Mn2FeAl3 [P4/mmm], (103) surface by DFT-r2SCAN → surface energy σ 1.59 J m⁻²
NTi₂Zr [Cmmm] by the RPA on formation and cohesion (on r²SCAN's orbitals) (remark: from hcp Zr and hcp Ti) → compound formation energy from RPA total energies -1.01 eV per atom